monoclinic (P21/c) ZrO2 with Ca on 3.12% of the cation sites and Nb on 6.25% of the cation sites, stress-free, one quasi-random Zr29Nb2CaO64 cell by hybrid DFT (HSE06) -> orientationally averaged static dielectric constant, clamped cell 20.2, smallest principal component of the clamped static dielectric tensor 16.6, intermediate principal value of the clamped static dielectric tensor 21.1, highest principal component of the static clamped-strain permittivity 22.9
cubic nickel monoaluminide in Pm-3m, #221, (5 0 1) face, unreconstructed, vicinal to Al-ended (100), lowest-energy edge termination in PBEsol at midway chemical potentials, whose least coordinated atom is Al with 8 neighbours, with 0.5 fewer Al atoms per period than the crystal and its terraces would have by DFT (PBEsol) (remark: not checked against measurements) -> surface energy per unit area (chemical potentials midway between the pure elements' limits) 2.14 J/m2